{"compound": "amorphous 2:1:1 indium-gallium-zinc oxide", "system": "In atom (bonded to 6 O; 2.66 Å from the defect) at an O vacancy holding two H (charge +2; as one H on metal and a hydroxyl; the missing O was bonded to 3 In; nearest metals In at 1.9 Å, In at 2.1 Å, In at 2.3 Å, In at 3.1 Å and Ga at 3.3 Å)", "method": "DFT-r2SCAN", "remark": "not checked against measurements; a learned potential made the glass; without the cell's charged background, about 0.2 eV higher per unit of positive charge; with the core hole its sign may differ", "initial-state In 1s binding-energy shift (relative to its element's mean in the defect-free film) [eV]": 0.58, "initial-state In 1s binding-energy shift (relative to the same atom without the defect) [eV]": 0.19}
{"compound": "amorphous 10:1:1 indium-gallium-zinc oxide", "system": "In atom (bonded to 4 O; 2.97 Å from the defect) at interstitial H (charge -1; as a hydroxyl; nearest metals Zn at 2.5 Å, In at 2.6 Å, In at 2.6 Å, In at 3.0 Å and In at 3.3 Å)", "method": "DFT-r2SCAN", "remark": "not checked against measurements; a learned potential made the glass; it may ionize in a larger cell; metals trap two of the electrons, and in HSE06 such forms are almost never as stable as charge +1; without the cell's charged background, about 0.2 eV higher per unit of positive charge; with the core hole its sign may differ", "initial-state In 1s binding-energy shift (relative to its element's mean in the defect-free film) [eV]": -0.07, "initial-state In 1s binding-energy shift (relative to the same atom without the defect) [eV]": -0.17}
{"compound": "amorphous 3:1:2 indium-gallium-zinc oxide", "system": "In atom (bonded to 5 O; to 6 O without the defect; 2.06 Å from the defect) at an O vacancy (charge +2; the missing O was bonded to 2 In, 1 Ga and 1 Zn; nearest metals In at 2.1 Å, In at 2.3 Å, Ga at 2.4 Å, Zn at 2.9 Å and Ga at 3.3 Å)", "method": "DFT-r2SCAN", "remark": "not checked against measurements; a learned potential made the glass; includes a lasting rearrangement of the glass; without the cell's charged background, about 0.2 eV higher per unit of positive charge; with the core hole its sign may differ", "initial-state In 1s binding-energy shift (relative to its element's mean in the defect-free film) [eV]": -0.15, "initial-state In 1s binding-energy shift (relative to the same atom without the defect) [eV]": 0.09}
{"compound": "InGaZnO4 (amorphous)", "system": "In atom (bonded to 6 O; 3.54 Å from the defect) at an O vacancy (charge 0; the missing O was bonded to 2 In, 1 Ga and 1 Zn; nearest metals In at 1.8 Å, Zn at 1.9 Å, Ga at 2.2 Å, In at 2.7 Å and Zn at 3.2 Å)", "method": "DFT-r2SCAN", "remark": "not checked against measurements; a learned potential made the glass; with the core hole its sign may differ", "initial-state In 1s binding-energy shift (relative to its element's mean in the defect-free film) [eV]": 0.04, "initial-state In 1s binding-energy shift (relative to the same atom without the defect) [eV]": 0.06}
{"compound": "In2O3 (amorphous)", "system": "In atom (bonded to 5 O; 2.90 Å from the defect) at interstitial H (charge +1; as a hydroxyl; nearest metals In at 2.7 Å, In at 2.7 Å, In at 2.7 Å, In at 2.8 Å and In at 2.9 Å)", "method": "DFT-r2SCAN", "remark": "not checked against measurements; a learned potential made the glass; without the cell's charged background, about 0.2 eV higher per unit of positive charge; with the core hole its sign may differ", "initial-state In 1s binding-energy shift (relative to its element's mean in the defect-free film) [eV]": 0.10, "initial-state In 1s binding-energy shift (relative to the same atom without the defect) [eV]": 0.08}
{"compound": "amorphous indium gallium oxide with an atomic In:Ga ratio of 1:1", "system": "In atom (neighbours O at 2.05, 2.10, 2.17, 2.17 and 2.26 Å; nearest metal Ga at 3.27 Å; 2.71 Å from the defect) at interstitial H (charge +1; as a hydroxyl; nearest metals In at 2.7 Å, In at 2.7 Å, In at 2.9 Å, Ga at 2.9 Å and In at 3.0 Å)", "method": "DFT-r2SCAN", "remark": "not checked against measurements; a learned potential made the glass; without the cell's charged background, about 0.2 eV higher per unit of positive charge; with the core hole its sign may differ", "initial-state In 1s binding-energy shift (relative to its element's mean in the defect-free film) [eV]": 0.41, "initial-state In 1s binding-energy shift (relative to the same atom without the defect) [eV]": 0.31}
{"compound": "amorphous 1:1:4 indium-gallium-zinc oxide", "system": "In atom (bonded to 6 O; 3.87 Å from the defect) at an O vacancy (charge 0; the missing O was bonded to 1 In, 1 Ga and 1 Zn; nearest metals In at 1.1 Å, Zn at 1.8 Å, Ga at 2.9 Å, Zn at 3.1 Å and Zn at 3.3 Å)", "method": "DFT-r2SCAN", "remark": "not checked against measurements; a learned potential made the glass; with the core hole its sign may differ", "initial-state In 1s binding-energy shift (relative to its element's mean in the defect-free film) [eV]": -0.17, "initial-state In 1s binding-energy shift (relative to the same atom without the defect) [eV]": 0.00}
{"compound": "amorphous 4:1:1 indium-gallium-zinc oxide", "system": "In atom (bonded to 6 O; 3.72 Å from the defect) at an O vacancy holding one H (charge -1; as H on metal; the missing O was bonded to 2 In, 1 Ga and 1 Zn; nearest metals Zn at 1.8 Å, In at 1.8 Å, Zn at 2.5 Å, In at 2.7 Å and In at 3.5 Å)", "method": "DFT-r2SCAN", "remark": "not checked against measurements; a learned potential made the glass; it may ionize in a larger cell; metals trap two of the electrons, and in HSE06 such forms are almost never as stable as charge +1; without the cell's charged background, about 0.2 eV higher per unit of positive charge; with the core hole its sign may differ", "initial-state In 1s binding-energy shift (relative to its element's mean in the defect-free film) [eV]": -0.16, "initial-state In 1s binding-energy shift (relative to the same atom without the defect) [eV]": 0.07}
{"compound": "amorphous 1:3:2 indium-gallium-zinc oxide", "system": "In atom (bonded to 4 O; to 5 O without the defect; 3.51 Å from the defect) at an O vacancy holding two H (charge 0; as two H on metals; the missing O was bonded to 2 In, 1 Ga and 1 Zn; nearest metals In at 1.6 Å, Ga at 1.8 Å, Zn at 2.7 Å, In at 3.3 Å and Ga at 3.8 Å)", "method": "DFT-r2SCAN", "remark": "not checked against measurements; a learned potential made the glass; the structure isn't a minimum in HSE06; includes a lasting rearrangement of the glass; with the core hole its sign may differ", "initial-state In 1s binding-energy shift (relative to its element's mean in the defect-free film) [eV]": 0.33, "initial-state In 1s binding-energy shift (relative to the same atom without the defect) [eV]": 0.01}
{"compound": "amorphous indium zinc oxide with an atomic In:Zn ratio of 2:1", "system": "In atom (bonded to 4 O and 1 H; to 6 O without the defect; 2.02 Å from the defect) at an O vacancy holding one H (charge -1; as H on metal; the missing O was bonded to 3 In; nearest metals In at 2.0 Å, In at 2.0 Å, In at 2.2 Å, In at 3.3 Å and In at 3.8 Å)", "method": "DFT-r2SCAN", "remark": "not checked against measurements; a learned potential made the glass; the structure isn't a minimum in HSE06; it may ionize in a larger cell; metals trap two of the electrons, and in HSE06 such forms are almost never as stable as charge +1; includes a lasting rearrangement of the glass; without the cell's charged background, about 0.2 eV higher per unit of positive charge; with the core hole its sign may differ", "initial-state In 1s binding-energy shift (relative to its element's mean in the defect-free film) [eV]": 0.26, "initial-state In 1s binding-energy shift (relative to the same atom without the defect) [eV]": 0.65}
{"compound": "amorphous 2:1:2 indium-gallium-zinc oxide", "system": "In atom (with a share of the trapped electrons; neighbours O at 2.13, 2.17, 2.24 and 2.41 Å; nearest metal Zn at 2.53 Å; 2.88 Å from the defect) at interstitial H (charge -1; as a hydroxyl; nearest metals Zn at 2.6 Å, In at 2.7 Å, In at 2.7 Å, Zn at 2.9 Å and In at 2.9 Å)", "method": "DFT-r2SCAN", "remark": "not checked against measurements; a learned potential made the glass; it may ionize in a larger cell; metals trap two of the electrons, and in HSE06 such forms are almost never as stable as charge +1; without the cell's charged background, about 0.2 eV higher per unit of positive charge; with the core hole its sign may differ", "initial-state In 1s binding-energy shift (relative to its element's mean in the defect-free film) [eV]": -0.07, "initial-state In 1s binding-energy shift (relative to the same atom without the defect) [eV]": -0.27}
{"compound": "amorphous 2:2:1 indium-gallium-zinc oxide", "system": "In atom (bonded to 5 O; 2.83 Å from the defect) at interstitial H (charge +1; as a hydroxyl; nearest metals Ga at 2.2 Å, Ga at 2.5 Å, Ga at 2.7 Å, In at 2.8 Å and Ga at 3.3 Å)", "method": "DFT-r2SCAN", "remark": "not checked against measurements; a learned potential made the glass; without the cell's charged background, about 0.2 eV higher per unit of positive charge; with the core hole its sign may differ", "initial-state In 1s binding-energy shift (relative to its element's mean in the defect-free film) [eV]": -0.21, "initial-state In 1s binding-energy shift (relative to the same atom without the defect) [eV]": 0.18}
{"compound": "amorphous indium gallium oxide with an atomic In:Ga ratio of 1:5", "system": "In atom (bonded to 6 O; 2.50 Å from the defect) at interstitial H (charge -1; as a hydroxyl; nearest metals Ga at 2.5 Å, In at 2.5 Å, Ga at 2.5 Å, Ga at 2.8 Å and In at 2.9 Å)", "method": "DFT-r2SCAN", "remark": "not checked against measurements; a learned potential made the glass; metals trap two of the electrons, and in HSE06 such forms are almost never as stable as charge +1; without the cell's charged background, about 0.2 eV higher per unit of positive charge; with the core hole its sign may differ", "initial-state In 1s binding-energy shift (relative to its element's mean in the defect-free film) [eV]": 0.03, "initial-state In 1s binding-energy shift (relative to the same atom without the defect) [eV]": -0.03}
{"compound": "amorphous 4:2:3 indium-gallium-zinc oxide", "system": "In atom (with a share of the trapped electrons; neighbours O at 2.13, 2.31, 2.35 and 2.35 Å; nearest metal Zn at 2.99 Å; 1.78 Å from the defect) at an O vacancy (charge 0; the missing O was bonded to 3 In and 1 Zn; nearest metals In at 1.8 Å, Zn at 1.8 Å, In at 2.5 Å, In at 3.1 Å and Zn at 3.6 Å)", "method": "DFT-r2SCAN", "remark": "not checked against measurements; a learned potential made the glass; with the core hole its sign may differ", "initial-state In 1s binding-energy shift (relative to its element's mean in the defect-free film) [eV]": 0.54, "initial-state In 1s binding-energy shift (relative to the same atom without the defect) [eV]": 0.20}
{"compound": "amorphous In-Ga-Zn oxide (In:Ga:Zn = 3:1:1)", "system": "In atom (bonded to 5 O; 3.61 Å from the defect) at an O vacancy holding one H (charge +1; as H on metal; the missing O was bonded to 2 In, 1 Ga and 1 Zn; nearest metals Ga at 1.9 Å, In at 2.4 Å, In at 2.5 Å, Zn at 2.6 Å and In at 3.4 Å)", "method": "DFT-r2SCAN", "remark": "not checked against measurements; a learned potential made the glass; without the cell's charged background, about 0.2 eV higher per unit of positive charge; with the core hole its sign may differ", "initial-state In 1s binding-energy shift (relative to its element's mean in the defect-free film) [eV]": 0.17, "initial-state In 1s binding-energy shift (relative to the same atom without the defect) [eV]": -0.02}
{"compound": "amorphous 5:1:3 indium-gallium-zinc oxide", "system": "In atom (bonded to 6 O; 3.87 Å from the defect) at interstitial H (charge -1; as a hydroxyl; nearest metals Zn at 2.4 Å, Zn at 2.4 Å, In at 2.7 Å, In at 2.7 Å and Ga at 2.7 Å)", "method": "DFT-r2SCAN", "remark": "not checked against measurements; a learned potential made the glass; it may ionize in a larger cell; metals trap two of the electrons, and in HSE06 such forms are almost never as stable as charge +1; without the cell's charged background, about 0.2 eV higher per unit of positive charge; with the core hole its sign may differ", "initial-state In 1s binding-energy shift (relative to its element's mean in the defect-free film) [eV]": 0.31, "initial-state In 1s binding-energy shift (relative to the same atom without the defect) [eV]": 0.11}
{"compound": "amorphous In-Zn oxide (In:Zn = 1:1)", "system": "In atom (bonded to 6 O; to 5 O without the defect; 3.82 Å from the defect) at an O vacancy (charge +2; the missing O was bonded to 3 In and 1 Zn; nearest metals Zn at 2.1 Å, In at 2.2 Å, In at 2.5 Å, In at 2.7 Å and Zn at 3.4 Å)", "method": "DFT-r2SCAN", "remark": "not checked against measurements; a learned potential made the glass; without the cell's charged background, about 0.2 eV higher per unit of positive charge; with the core hole its sign may differ", "initial-state In 1s binding-energy shift (relative to its element's mean in the defect-free film) [eV]": 0.00, "initial-state In 1s binding-energy shift (relative to the same atom without the defect) [eV]": -0.11}
{"compound": "amorphous 1:4:1 indium-gallium-zinc oxide", "system": "In atom (bonded to 5 O; 4.00 Å from the defect) at an O vacancy (charge 0; the missing O was bonded to 3 Ga; nearest metals Ga at 1.4 Å, Ga at 1.6 Å, Ga at 2.1 Å, Ga at 2.8 Å and Ga at 3.4 Å)", "method": "DFT-r2SCAN", "remark": "not checked against measurements; a learned potential made the glass; with the core hole its sign may differ", "initial-state In 1s binding-energy shift (relative to its element's mean in the defect-free film) [eV]": 0.36, "initial-state In 1s binding-energy shift (relative to the same atom without the defect) [eV]": 0.08}
{"compound": "amorphous In-Ga oxide (In:Ga = 1:2)", "system": "In atom (bonded to 6 O; 2.65 Å from the defect) at interstitial H (charge -1; as a hydroxyl; nearest metals In at 2.4 Å, In at 2.7 Å, In at 2.7 Å, In at 2.8 Å and In at 3.0 Å)", "method": "DFT-r2SCAN", "remark": "not checked against measurements; a learned potential made the glass; it may ionize in a larger cell; metals trap two of the electrons, and in HSE06 such forms are almost never as stable as charge +1; includes a lasting rearrangement of the glass; without the cell's charged background, about 0.2 eV higher per unit of positive charge; with the core hole its sign may differ", "initial-state In 1s binding-energy shift (relative to its element's mean in the defect-free film) [eV]": 0.37, "initial-state In 1s binding-energy shift (relative to the same atom without the defect) [eV]": 0.01}
{"compound": "amorphous indium zinc oxide with an atomic In:Zn ratio of 5:1", "system": "In atom (bonded to 5 O; 3.94 Å from the defect) at interstitial H (charge -1; as a hydroxyl; nearest metals In at 2.6 Å, In at 2.7 Å, In at 2.8 Å, In at 2.9 Å and In at 2.9 Å)", "method": "DFT-r2SCAN", "remark": "not checked against measurements; a learned potential made the glass; it may ionize in a larger cell; metals trap two of the electrons, and in HSE06 such forms are almost never as stable as charge +1; includes a lasting rearrangement of the glass; without the cell's charged background, about 0.2 eV higher per unit of positive charge; with the core hole its sign may differ", "initial-state In 1s binding-energy shift (relative to its element's mean in the defect-free film) [eV]": -0.27, "initial-state In 1s binding-energy shift (relative to the same atom without the defect) [eV]": -0.29}
{"compound": "amorphous indium zinc oxide with an atomic In:Zn ratio of 1:2", "system": "In atom (bonded to 5 O and 1 H; to 6 O without the defect; 1.97 Å from the defect) at an O vacancy holding one H (charge -1; as H on metal; the missing O was bonded to 2 In and 2 Zn; nearest metals Zn at 1.9 Å, Zn at 2.0 Å, In at 2.2 Å, In at 2.4 Å and Zn at 3.3 Å)", "method": "DFT-r2SCAN", "remark": "not checked against measurements; a learned potential made the glass; it may ionize in a larger cell; metals trap two of the electrons, and in HSE06 such forms are almost never as stable as charge +1; without the cell's charged background, about 0.2 eV higher per unit of positive charge; with the core hole its sign may differ", "initial-state In 1s binding-energy shift (relative to its element's mean in the defect-free film) [eV]": 0.25, "initial-state In 1s binding-energy shift (relative to the same atom without the defect) [eV]": 0.38}
{"compound": "amorphous 1:3:6 indium-gallium-zinc oxide", "system": "In atom (bonded to 5 O; 3.85 Å from the defect) at an O vacancy (charge +2; the missing O was bonded to 1 Ga and 3 Zn; nearest metals Zn at 2.2 Å, Ga at 2.5 Å, Zn at 2.6 Å, Zn at 2.7 Å and Zn at 3.4 Å)", "method": "DFT-r2SCAN", "remark": "not checked against measurements; a learned potential made the glass; without the cell's charged background, about 0.2 eV higher per unit of positive charge; with the core hole its sign may differ", "initial-state In 1s binding-energy shift (relative to its element's mean in the defect-free film) [eV]": 0.38, "initial-state In 1s binding-energy shift (relative to the same atom without the defect) [eV]": 0.17}
{"compound": "amorphous In-Ga-Zn oxide (In:Ga:Zn = 2:1:3)", "system": "In atom (bonded to 6 O; 3.00 Å from the defect) at interstitial H (charge +1; as a hydroxyl; nearest metals Zn at 2.5 Å, Zn at 2.5 Å, In at 2.7 Å, Zn at 2.7 Å and In at 3.0 Å)", "method": "DFT-r2SCAN", "remark": "not checked against measurements; a learned potential made the glass; without the cell's charged background, about 0.2 eV higher per unit of positive charge; with the core hole its sign may differ", "initial-state In 1s binding-energy shift (relative to its element's mean in the defect-free film) [eV]": 0.35, "initial-state In 1s binding-energy shift (relative to the same atom without the defect) [eV]": -0.08}
{"compound": "amorphous 3:2:1 indium-gallium-zinc oxide", "system": "In atom (bonded to 6 O; 3.74 Å from the defect) at an O vacancy (charge +2; the missing O was bonded to 2 In and 2 Ga; nearest metals In at 2.2 Å, Ga at 2.2 Å, Ga at 2.3 Å, In at 2.4 Å and In at 3.0 Å)", "method": "DFT-r2SCAN", "remark": "not checked against measurements; a learned potential made the glass; includes a lasting rearrangement of the glass; without the cell's charged background, about 0.2 eV higher per unit of positive charge; with the core hole its sign may differ", "initial-state In 1s binding-energy shift (relative to its element's mean in the defect-free film) [eV]": -0.24, "initial-state In 1s binding-energy shift (relative to the same atom without the defect) [eV]": 0.08}
{"compound": "amorphous indium gallium oxide with an atomic In:Ga ratio of 3:1", "system": "In atom (bonded to 5 O; to 6 O without the defect; 3.42 Å from the defect) at interstitial H (charge -1; as a hydroxyl; nearest metals Ga at 2.5 Å, In at 2.6 Å, In at 2.9 Å, Ga at 3.0 Å and In at 3.1 Å)", "method": "DFT-r2SCAN", "remark": "not checked against measurements; a learned potential made the glass; metals trap two of the electrons, and in HSE06 such forms are almost never as stable as charge +1; without the cell's charged background, about 0.2 eV higher per unit of positive charge; with the core hole its sign may differ", "initial-state In 1s binding-energy shift (relative to its element's mean in the defect-free film) [eV]": 0.38, "initial-state In 1s binding-energy shift (relative to the same atom without the defect) [eV]": 0.30}
{"compound": "amorphous In-Zn oxide (In:Zn = 1:5)", "system": "In atom (bonded to 5 O; 3.69 Å from the defect) at an O vacancy (charge +2; the missing O was bonded to 4 Zn; nearest metals Zn at 1.7 Å, Zn at 2.1 Å, Zn at 2.9 Å, Zn at 2.9 Å and Zn at 3.0 Å)", "method": "DFT-r2SCAN", "remark": "not checked against measurements; a learned potential made the glass; without the cell's charged background, about 0.2 eV higher per unit of positive charge; with the core hole its sign may differ", "initial-state In 1s binding-energy shift (relative to its element's mean in the defect-free film) [eV]": 0.01, "initial-state In 1s binding-energy shift (relative to the same atom without the defect) [eV]": 0.05}